First-principles data

We ran PET-OMat-S+D3(BJ) (machine-learned potential) on monoclinic ScBr2I [C2/m] (under 2 GPa) (remark: without LO-TO splitting) and found that its highest Γ-point phonon frequency is 275 cm-1.
We ran rVV10 on α-Bi2Te3 (-2.4% [1-100] uniaxial strain) and found that its energy relative to the unstrained structure is 2.898 meV atom⁻¹ and its uniaxial stress (tension positive) is -1.060 GPa.
We ran PBEsol on monoclinic CaMg3Se4 [Cm] (under 1 GPa) (remark: without LO-TO splitting) and found that its highest Γ-point phonon frequency is 311 cm-1.
When cubic TiFeIrIn [F-43m] is calculated with PET-OMat-S (machine-learned potential), the softest optical mode frequency at q = 0 (negative if unstable) is 174.6 cm-1.
We ran r2SCAN+D3(BJ)-ATM on Mg2ZnCdPt2O8 [Imm2] and found that its CBM effective mass is 0.47 m_e.
We ran HSE06 on Na2In3Br2Cl3 [Cm] and found that its calculated energy band gap is 2.84 eV.
We ran r2SCAN on monoclinic Cs3KAu2AsP [Pm] (under biaxial strain of -1% in the (001) plane) and found that its softest optical mode frequency at q = 0 (negative if unstable) is 35.45 cm-1.
When tetragonal Mg2Y6Ga3Si [I4mm] (under biaxial strain of -1.6% in the (001) plane) is calculated with PBEsol (remark: without LO-TO splitting), the highest Γ-point phonon frequency is 243 cm-1.